When the reaction [C2H2N3]* + MoO2Cl2 → Cl* + [C2H2N3]MoO2Cl at a full inhibitor layer of 1,2,4-triazole (bound by triazole + OH* → C2H2N3* + H2O; 3.4 per nm²) on amorphous SiO2 with 4.1 OH per nm² (1.45 nm² cell) is calculated with rev-vdW-DF2//r²SCAN+rVV10 (remark: not checked against measurements; from a constrained structure, not a true saddle; one patch of a glass that a learned potential made; the slab has a lower form), the ΔE‡ relative to the separated reactants is 0.75 eV and the ETS − EIS, with the adsorbed state as initial state (IS) is 1.70 eV.
When the reaction [C4H3N]H* + Hf(NMe2)4 → [C4H3N]Hf(NMe2)3* + HNMe2 (Hf(NMe2)4 = tetrakis(dimethylamido)hafnium) at a full inhibitor layer of pyrrole (bound by pyrrole → C4H4N* + ½ H2; 4.7 per nm²) on bare W(110) (1.48 nm² cell) is calculated with rev-vdW-DF2//r²SCAN+rVV10 (remark: not checked against measurements; an unconfirmed saddle), the ΔE‡ relative to the separated reactants is 0.38 eV and the ETS − EIS, with the adsorbed state as initial state (IS) is 1.29 eV.